Calculated properties

Task: estimate the DFT (r2SCAN) result for a ZnKSb(0001) slab [P6_3/mmc].
Answer: surface formation energy 0.40 J m⁻²

Q: What does DFT (r2SCAN) give for an Os2CeSi2(001) slab [I4/mmm]?
A: The surface formation energy is 1.59 J m⁻².

Q: What does DFT (r2SCAN) give for the (110) surface of CdSiN2 [Pna21]?
A: The surface formation energy is 1.75 J m⁻².

Task: estimate the DFT (r2SCAN) result for the (100) surface of Rb2KInF6 [Fm-3m] (remark: perhaps lowered by a distortion).
Answer: surface formation energy 0.44 J m⁻²

Task: estimate the DFT (r2SCAN) result for an Ir4NaSb12(110) slab [Im-3].
Answer: surface formation energy 0.93 J m⁻²

Q: What does DFT (r2SCAN) give for a FeCa2SbO6(12-1) slab [P2_1/m]?
A: The surface formation energy is 1.26 J m⁻².

Q: What does DFT (r2SCAN) give for a SnMg(100) slab [P4/mmm]?
A: The surface formation energy is 0.47 J m⁻².

Q: What does r2SCAN+rVV10 give for a (10-2) slab of cryolite (AlNa3F6) (remark: may be polar)?
A: The surface formation energy is 1.29 J m⁻².